Simulation summary

According to r²SCAN with semicore states, an In atom (bonded to 4 O at 2.06 to 2.09 Å) in amorphous InGaZnO4 of low density (4.75 g/cm³) (defect-free, quenched sample 8) (remark: such values missed their lab check, which had only other elements; a learned potential made the glass) has a ¹¹⁵In NMR quadrupolar coupling parameter C_Q of 358 MHz. According to LAK on r²SCAN geometries, an In atom (bonded to 6 O; to 5 O without the defect; 2.61 Å from the defect) at interstitial H (charge +1; as a hydroxyl; nearest metals In at 2.6 Å, In at 2.6 Å, In at 3.0 Å, Ga at 3.2 Å and In at 3.8 Å) in amorphous In-Ga-Zn-O (In:Ga:Zn = 3:1:1) (remark: such values missed their lab check, which had only other elements; a learned potential made the glass; the sign means little, as η is near 1) has a ¹¹⁵In NMR quadrupolar coupling parameter C_Q of 292 MHz.